First-principles data

- HfO$_2$ (polar orthorhombic Pca2₁) doped with La on 6.25% of the cation sublattice and charge-balanced by vacancies on 1.56% of O sites, (111) layer, +2% biaxial strain, one quasi-random Hf$_{30}$La$_2$O$_{63}$ structure, lowest polarization-inversion path found with no constraint on the path, 32 formula units: r2SCAN+rVV10 cell volume per cation at the saddle point 34.30 Å^3, calculated bandgap (at the transition state) 3.94 eV
- dissociation of adsorbed SiH$_2$I$_2$ into adsorbed SiHI$_2$ and H on Co/Si-terminated CoSi(100) at a preadsorbed Si coverage of 13.7 nm⁻², slab cell with a surface area of 1.17 nm²: RPBE//rev-vdW-DF2 (remark: it binds differently on the clean surface; the clean surface's value is doubtful) TS energy shift, covered minus clean surface, gas-referenced 1.32 eV
- indium zinc oxide (amorphous, 5 In per 1 Zn), In atom (bonded to 6 O; 4.00 Å from the defect) at interstitial H (charge -1; as H on metal; nearest metals In at 1.8 Å, In at 2.2 Å, In at 2.8 Å, In at 3.0 Å and In at 3.3 Å): HSE06 on r2SCAN geometries (remark: such values missed their lab check, which had only other elements; a learned potential made the glass; the structure isn't a minimum in HSE06; usually not the lowest form at this charge) quadrupole coupling constant C_Q of ¹¹⁵In -278 MHz
- InGaAs2, recoiling As atom, CuAu-ordered zinc blende structure, bonded to 2 Ga and 2 In, 144-atom cell at 0 K, kicked along [1 -0.03 0.14], 47° from pointing at a bonded neighbour, on a line that passes 1.8 Å from the Ga atom 4.5 Å ahead, one trajectory after a recoil of 11.9 eV: r2SCAN molecular dynamics kinetic energy of the primary knock-on atom at 61.21 fs 3.32 eV, kinetic energy of the primary knock-on atom at 93.88 fs 0.98 eV, kinetic energy of the primary knock-on atom at 138.45 fs 0.59 eV, kinetic energy of the primary knock-on atom at 205.95 fs 0.23 eV, kinetic energy of the primary knock-on atom at 303.45 fs 0.20 eV, kinetic energy of the primary knock-on atom at 453.45 fs 0.17 eV
- (0001) surface of β-Si$_3$N$_4$ bearing 6.0 NH$_2$ and 6.0 NH per square nanometer, band of the antisymmetric Si-N stretch of NH2 bonded to two Si (mixed with the bend of NH bonded to two Si; 2 modes per cell) at the reacting site after the step N-MoF5* + NH3 → N-MoF4(NH2)* + HF (earlier: MoF6 binds at N-H and loses F as HF; one surface proton had also moved), 1.5 nm² per periodic cell: rev-vdW-DF2 (remark: not checked against measurements; the product may have lower forms; less sure, as it couples to atoms that were held) IR band intensity per simulation cell (electric field along the surface normal) 5.2 km/mol
- gallium zinc oxide (amorphous, 2 Ga per 1 Zn), O atom (bonded to 2 Ga and 1 Zn at 1.87 to 2.02 Å) (the higher in coupling of 2 such), quenched, defect-free, sample ID 8: r2SCAN meta-GGA (remark: such values missed their lab check; a learned potential made the glass) ¹⁷O quadrupolar coupling constant C_Q 6.23 MHz, asymmetry parameter of the nuclear quadrupole interaction 0.83
- pristine anatase TiO$_2$(101), S atom (bonded to H and C, and to Ti of the surface; donating an H bond to O) of intact adsorbed BuSH, surface coverage 0.86 nm⁻²: r2SCAN ΔSCF on r2SCAN+rVV10 geometries (remark: its lab check passed, but had no case like this) S 2p3/2 binding energy (referenced to the vacuum level of the adsorbate-free surface, calibrated to one measured line) 168.88 eV
- clean GaSb(110) surface, etch step Br2(g) → 2 Br (each on 1 Ga) (Br2 breaking its Br-Br bond), A$_{cell}$ = 1.58 nm²: r2SCAN+rVV10 (remark: not checked against measurements; no saddle was found) activation energy relative to the start of the reaction path 0.00 eV
- bare hexagonal La2O3(0001), C atom (bonded to 3 H and Si; one of 3 alike) of intact adsorbed SiMe3(NMe2), coverage 0.83 per nm²: PBEsol ΔSCF on r2SCAN+rVV10 geometries (remark: its lab check passed, but had no case like this; a little less sure, as it converged slowly) C 1s binding energy (referenced to the vacuum level of the adsorbate-free surface, calibrated to one measured line) 288.95 eV
- 3C-SiC [F-43m], C on Si's site next to a vacancy of Si, in its lowest form at each charge: r2SCAN meta-GGA (remark: the spin is unsure; not checked against measurements) (0/-) CTL above the VBM 1.11 eV, pressure coefficient of the (0/-1) transition level relative to the valence band maximum -4 meV/GPa, d[E$_C$ − ε(0/-1)]/dP 1 meV/GPa
- indium gallium oxide (amorphous, 3 In per 1 Ga), 11 non-hydroxyl O atoms (those within 4 Å of the defect) at interstitial H (charge -1; as a hydroxyl; nearest metals In at 2.4 Å, In at 2.6 Å, In at 2.8 Å, In at 2.8 Å and In at 3.5 Å): r2SCAN meta-GGA (remark: not checked against measurements; a learned potential made the glass; it may ionize in a larger cell; metals trap two of the electrons, and in HSE06 such forms are almost never as stable as charge +1; includes a lasting rearrangement of the glass; without the cell's charged background, about 0.2 eV higher per unit of positive charge) mean O 1s ΔBE (initial state, same atoms, defective minus defect-free) -0.11 eV
- interstitial H in amorphous In-Ga-Sn oxide (In:Ga:Sn = 4:1:1), 155-atom sample no. 4: DD-PBE0 (remark: a learned potential made the glass; the activation energy is too high, to judge by measurements on In-Ga-Zn oxides) percolation barrier for migration, referenced to the deepest site, charge +1 1.62 eV
- short-circuited metal-ferroelectric-metal stack of orthorhombic Pca2_1 ZrO$_2$(001) with SrO-terminated SrVO$_3$(001) on both sides, 8 cation planes, Pm-3m perovskite SrVO$_3$ strained to fit the film, abrupt monodomain, fluorite (cubic) polarization reference: LDA on r2SCAN+rVV10 geometries (remark: the same calculation in r2SCAN+rVV10 missed its lab check; the electrode is strained by up to 6.3%; sensitive to spin; includes any change in the interface's bonding) ferroelectric modulation of the electron barrier height (polarisation away from minus towards the electrode) -0.58 eV
- wurtzite AlN [P6$_3$mc], Li-vacancy pair ($\mathrm{Li_{Al}}$–$\mathrm{V_{N}}$), charge 0, spin 1/2, about Cs symmetry, nucleus: N with 4 Al at 1.85 to 1.91 Å, 1.85 Å from the atom with the most spin, mean of 2 alike, the lower in isotropic coupling's size of 2 such: HSE06 hybrid DFT ¹⁴N isotropic hyperfine coupling constant 5.54 MHz, nitrogen-14 anisotropic hyperfine parameter (A∥ − a)/2 1.49 MHz, quadrupolar coupling constant C$_Q$ for nitrogen-14 0.47 MHz, nuclear quadrupole coupling asymmetry η 0.20, N↑ − N↓ in the atom's Voronoi cell 0.027 electrons, spin-up minus spin-down s occupation in the atom's PAW sphere 0.002 electrons
- baddeleyite (ZrO$_2$), vanadium substituting for Zr, charge +2, spin 1/2, about C1 symmetry, nucleus: Zr with 7 O at 2.03 to 2.23 Å, 2.22 Å from the atom with the most spin: PBEsol on HSE06 geometries (remark: hardly checked against measurements for such a metal; a lower, rearranged state exists; the isotropic part is numerically unsure by about 3 MHz; the isotropic part lacks core polarization) ⁹¹Zr Fermi contact term A$_{iso}$ 7.22 MHz
- HfZrO$_4$ [Pc], F-Sc pair ($\mathrm{F_{O}}$–$\mathrm{Sc_{Hf}}$), polar orthorhombic phase, Hf and Zr in alternate (001) planes, charge -1, spin 1/2, on the O site with 2 Hf and 1 Zr at a mean 2.11 Å, about C1 symmetry, nucleus: O with 2 Hf at 2.13 to 2.27 Å and 2 Zr at 2.14 to 2.17 Å, 2.17 Å from the atom with the most spin: HSE06 hybrid DFT p contribution to the site's PAW-sphere spin magnetisation 0.016 electrons